r²SCAN with spin–orbit coupling gives Li2CaHfSe4 (space group P2/m) a r2SCAN gap with the coupling of 1.02 eV.